## SrLa$_8$Zr$_7$N$_{16}$ (space group P1, no. 1), (31$\bar{2}$) facet
DFT (r2SCAN) results
surface energy σ: 0.90 J m-2

## VNi$_{14}$Si (space group P4/mmm, no. 123)
DFT (r2SCAN) results
enthalpy of formation: -0.13 eV per atom

## CdNi$_4$O$_5$ (space group P4/nmm, no. 129)
r²SCAN+U results
enthalpy of formation: -1.19 eV per atom

## Rh2AlSi2 (space group P-3m1)
DFT (r2SCAN) results
volume: 14.4 Å3/atom